Simulation summary

When an O atom (bonded to 1 In and 2 Ga at 1.84 to 2.18 Å) in InGaZnO4 in a low-density amorphous state at 5.53 g/cm³ (defect-free, quenched sample 2) is calculated with LAK on r2SCAN geometries (remark: such values missed their lab check; a learned potential made the glass), the ¹⁷O C_Q is 4.49 MHz.